First-principles data

HSE06 predicts that In on Hf's site next to Ta on Hf's site in monoclinic HfO2 (P21/c) (charge +1, spin 1/2, about C1 symmetry, nucleus: Hf with 7 O at 2.04 to 2.23 Å, 2.23 Å from the atom with the most spin) (remark: the isotropic part lacks core polarization) has a ¹⁷⁷Hf Fermi contact hyperfine interaction of -14.7 MHz and a ¹⁷⁷Hf anisotropic hyperfine parameter b (A∥ = a + 2b) of -0.71 MHz.
harmonic transition-state theory on optB88-vdW//rev-vdW-DF2 predicts that *Si<sub>2</sub>H<sub>6</sub> → *SiH<sub>3</sub>SiH<sub>2</sub> + *H on Ir(211) predosed with fluorine to 12.8 atoms nm⁻² (periodic surface cell of 1.09 square nanometres) (remark: the same calculation in rev-vdW-DF2 missed its lab check on clean surfaces' barriers; the layer rearranges into a higher form than its reference, and a lower one may exist; a pose with a barely broken bond is lower; an adsorbed state may be short-lived; it may split as it lands; the barrier may be too low, as DFT didn't follow the whole path; an earlier saddle may be higher) has a log10 of the rate constant of the forward reaction in s⁻¹ at 200 °C of 10.0, a log10 of the rate constant of the forward reaction in s⁻¹ at 300 °C of 10.6 and a log10 of the rate constant of the forward reaction in s⁻¹ at 400 °C of 11.0.
r2SCAN predicts that Mo dopant on the Si sublattice at the C core of the 30° Shockley partial on the basal plane in SiC (P6<sub>3</sub>mc, #186) (4H polytype, Burgers vector 1/3⟨1-100⟩, line along ⟨11-20⟩, glide plane (0001), core structure: glide set, with its core atoms paired along the line, one defect per 12.3 Å of line) (remark: this method missed its lab check in Si) has a defect–dislocation binding energy for q = 0, positive for attraction of 1.24 eV and a defect–dislocation binding energy for q = +1, positive for attraction of 1.16 eV.
r2SCAN+rVV10//rev-vdW-DF2 predicts that *H<sub>2</sub>O<sub>2</sub> → *OOH + *H on Mo(110) predosed with oxygen to 10.7 atoms nm⁻² (periodic surface cell of 1.12 square nanometres) (remark: the same calculation in rev-vdW-DF2 missed its lab check on clean surfaces' barriers; the layer has a lower arrangement that the search missed; only an estimate, as no saddle converged; the clean surface's value is doubtful) has a change in apparent activation energy relative to the clean surface, both measured from the gas phase of 0.78 eV.
HSE06 on r2SCAN+rVV10 geometries predicts that wurtzite-structure ZnO with 4.17% of its cation sites occupied by Mn (stress-free, single Zn<sub>46</sub>Mn<sub>2</sub>O<sub>48</sub> special quasirandom structure, lowest-barrier path found without constraints for polarization reversal in 48 formula units) (remark: not checked against measurements) has a ferroelectric switching barrier of 53.0 meV per formula unit.
DD-r2SCAN gives yttrium-site nickel in bixbyite Y<sub>2</sub>O<sub>3</sub> (at the Y site with 6 O neighbors (average distance 2.28 Å), spin moment 0 μB in the +1 charge state and 1 μB in the 0 charge state) a transition level ε(+1/0) measured from the VBM of 1.38 eV and a transition level ε(+1/0) measured down from the CBM of 5.44 eV.
r2SCAN ΔSCF gives an O atom (neighbours In at 2.06 Å (which has 5 O), In at 2.12 Å (5 O), In at 2.20 Å (6 O); 2.85 Å from the defect) at interstitial H (charge -1; as H on metal; nearest metals In at 2.0 Å, In at 2.1 Å, In at 2.8 Å, In at 3.0 Å and Zn at 3.0 Å) in amorphous In-Zn oxide (In:Zn = 2:1) (remark: not checked against measurements; a learned potential made the glass; usually not the lowest form at this charge; includes a lasting rearrangement of the glass; without the cell's charged background, about 0.2 eV higher per unit of positive charge) an O 1s chemical shift in binding energy, referenced to the average of all O sites in the defect-free film of -0.43 eV.
DD-r2SCAN predicts that Sn on Zr's site in monoclinic ZrO2 (P21/c) (net spin 1 μB at charge -1 and 0 μB at charge -2) (remark: one charge is never the lowest (negative U)) has a mass-weighted displacement ΔQ between charge states -1 and -2 of 2.08 amu^½ Å and a ΔR<sub>max</sub> between charge states -1 and -2 of 0.20 Å.
HSE06 predicts that Al on Sn's site next to In on Sn's site in rutile SnO2 (P42/mnm) (charge -1, spin 1/2, about Cs symmetry, nucleus: Al with 6 O at 1.86 to 2.06 Å, part of the defect, 2.06 Å from the atom with the most spin) (remark: the isotropic part lacks core polarization) has an isotropic ²⁷Al HFCC of -14.3 MHz and a ²⁷Al anisotropic hyperfine constant b (A∥ = a + 2b) of 1.00 MHz.
PBE0-D3(BJ)/SMD//B3LYP-D4 gives HCl-induced splitting of GeH<sub>2</sub>(OH)-SeGeH<sub>3</sub> (GeSe model cluster) at its Ge–Se bond under aqueous conditions (3 extra explicit H2O, [preassociated etchant] = 1 M, associative mechanism) (remark: this method missed its lab check; no saddle was found, so a constrained structure stands in for it) a ΔG of TS1 for Ge-Cl bond formation at 25 °C with respect to the separate reactants of 48.8 kJ/mol.
HSE06 predicts that Al on Ga's site next to Ca on Ga's site in wurtzite GaN (P63mc) (charge 0, spin 1/2, about C1 symmetry, nucleus: N with 3 Ga at 1.96 to 1.98 Å and 1 Ca at 2.26 Å, with the most spin) has a nitrogen-14 hyperfine interaction tensor eigenvalue closest to zero of -7.98 MHz, a nitrogen-14 hyperfine interaction tensor eigenvalue with the middle absolute value of -8.03 MHz, a largest-magnitude principal value of the ¹⁴N hyperfine tensor of 100 MHz and a core polarisation term of the ¹⁴N isotropic HFCC of -36.6 MHz.
PBEsol ΔSCF on r2SCAN+rVV10 geometries predicts that an N atom (in H3N2; bonded to H and N, and to 2 Zn of the surface) of the adsorbed product of the step OH* + N2H4 → NHNH2* + H2O on hydroxylated wurtzite ZnO(0001), with 5.6 bridging OH per nm² (coverage 0.92 per nm²) (remark: the slab has an unscreened polarization field; the slab's own field lowers the top's lines by roughly 0.2 eV against the substrate's; the product may have lower forms) has a N 1s core ionization energy (relative to the vacuum level of the surface with no adsorbate, calibrated using one experimental peak) of 402.27 eV.
r2SCAN predicts that an O atom (bonded to 1 Ga and 3 Zn at 1.88 to 2.12 Å) in Ga-Zn-O in the amorphous phase (Ga:Zn at. ratio 1:5) (quenched structure 5, no defects) (remark: such values missed their lab check; a learned potential made the glass) has an electric quadrupole coupling constant C_Q of the O-17 nucleus of 1.78 MHz and an electric field gradient asymmetry parameter of 0.68.
transition-state theory on rev-vdW-DF2//r2SCAN+rVV10 gives the etch step (*Si)(*SiH)SiCl2 + HCl(g) → (*Si)SiCl3 + *SiH2 (HCl breaking the Si-Si chain bond; once the site has reacted with 1 HCl) on Si(110), with one H on each top Si atom (1.25 nm² cell) (remark: r2SCAN+rVV10 missed its lab check on barriers) a log10 of the elementary-step rate constant in s⁻¹ from the adsorbed state at T = 25 °C of -13.7 and a log10 of the elementary-step rate constant in s⁻¹ from the adsorbed state at T = 250 °C of -2.9.
RPBE//r2SCAN+rVV10 gives the reaction AlCl3(g) → AlCl2* + Cl* (dissociative adsorption) at the two atoms of one dimer (bare Ge and bare Ge) on hydrogen-passivated (2×1) reconstruction of the germanium (001) surface, outside the reaction site (2.56 nm² simulation cell) (remark: not checked against measurements) a reactant adsorption energy (negative if bound) of -0.90 eV and a ΔE<sub>rxn</sub> from the separated reactants to the product of -0.54 eV.
LAK on r2SCAN geometries gives an In atom (bonded to 6 O; 3.46 Å from the defect) at interstitial H (charge +1; as a hydroxyl; nearest metals Ga at 2.4 Å, Ga at 2.5 Å, Zn at 2.6 Å, Zn at 2.7 Å and Ga at 2.9 Å) in amorphous phase of In-Ga-Zn-O with 1:3:6 cation stoichiometry (remark: such values missed their lab check, which had only other elements; a learned potential made the glass) a C_Q (e²qQ/h) of ¹¹⁵In of 220 MHz.
HISS gives Os on Ga's site in zinc-blende GaP (F-43m) (net spin 2 μB at charge -1 and 3 μB at charge -2) (remark: the spin is unsure; this method missed its lab check) a transition level ε(−1/−2) measured from the VBM of 2.20 eV and a transition level ε(−1/−2) measured down from the CBM of 0.35 eV.
r2SCAN gives a complex of oxygen-site chlorine and aluminum-site calcium in alpha-Al<sub>2</sub>O<sub>3</sub> (R-3c, #167) (most stable configuration of each charge state) (remark: not checked against measurements) a relaxation volume of the defect with charge 0 of 22.4 Å3, a formation energy sensitivity to equibiaxial tensile strain in the (001) plane for the defect with charge 0, ∂E<sub>form</sub>/∂ε of -666 meV/%, a dE_f/dε for uniaxial stress ∥ [100] (ε > 0 in tension, q = 0, min. over orientations) of -253 meV/% and a highest slope of formation energy vs. tensile strain among defect orientations, uniaxial stress along [100], charge 0 of -209 meV/%.
RPBE//rev-vdW-DF2 predicts that the reaction Hf(N(CH3)2)4(NH)* + H* → Hf(N(CH3)2)3(NH)* + HN(CH3)2* on Hf/N-terminated HfN(100) (remark: a much lower path may exist) has an E<sub>a</sub> relative to separately adsorbed reactants of 1.99 eV.
r2SCAN+rVV10 with HSE06 band edges gives interstitial Ta in cristobalite-like GeSe2 (I-42d) (remark: a lower state may be missing; a charge may not be stable; such peaks were too low in GaN) an emission maximum assuming radiative hole capture by a center of charge 0 of 0.99 eV.
HSE06 on r2SCAN geometries predicts that an O atom (bonded to 2 Ga and 1 Zn at 1.85 to 2.04 Å) in non-crystalline InGaZnO<sub>4</sub> formed by cooling at 3 kelvin per picosecond (quenched structure 6, no defects) (remark: such values missed their lab check; a learned potential made the glass) has an electric quadrupole coupling constant C_Q of the O-17 nucleus of 4.82 MHz.
rev-vdW-DF2//r2SCAN+rVV10 gives a neutral Se atom on As's site in clean GaAs(001)-β2(2×4) (2.55 nm² cell) (remark: r2SCAN+rVV10 missed its lab check; the reference has a trapped carrier, so it depends on that one's depth) a segregation energy from the seventh atomic layer to the top atomic layer, negative if favourable of -0.43 eV and an E<sub>seg</sub> (layer 7 → layer 5), negative if favorable of -0.18 eV.
r2SCAN predicts that a Ga atom (bonded to 4 O; 3.89 Å from the defect) at interstitial H (charge -1; as H on metal; nearest metals Ga at 1.6 Å, Ga at 2.6 Å, Ga at 2.7 Å, Ga at 2.8 Å and Zn at 2.9 Å) in Ga-Zn-O in the amorphous phase (Ga:Zn at. ratio 5:1) (remark: such values missed their lab check; a learned potential made the glass; usually not the lowest form at this charge) has a ⁷¹Ga quadrupole coupling constant (C_Q) of 10.1 MHz and an electric field gradient asymmetry parameter of 0.12.
rev-vdW-DF2//r2SCAN+rVV10 predicts that the reaction TaCl5 → TaCl4* + Cl* (dissociative adsorption) on bare Pt(111) facet (1.07 nm² simulation cell) (remark: r2SCAN+rVV10 missed its lab check on barriers; its electronic state is in doubt) has an energy barrier measured from the adsorbed state of 0.20 eV, a transition-state energy relative to the separated reactants of -1.52 eV, a reverse activation barrier E<sub>a</sub>(rev) of 0.46 eV and an overall reaction barrier, maximum energy rise from any state to a subsequent state of 0.20 eV.